{"formula": "NaLiBeF4(112) surface", "sg": "Pnma, #62", "xc": "r²SCAN", "specific surface energy [J/m²]": 0.54}
{"formula": "CsDySb2Te5", "sg": "Pnma, #62", "xc": "r2SCAN+rVV10", "bulk modulus K [GPa]": 26}
{"formula": "CsCuPSe3", "sg": "P2_1/c, #14", "xc": "r²SCAN", "total magnetic moment per atom [μB/atom]": 0.00}
{"formula": "BSb", "sg": "F-43m", "xc": "r2SCAN with independent particles and G0W0's gap, at long wavelengths", "Δn(ω→0) in the IPA": 0.000, "long-wavelength refractive index (IPA)": 3.14}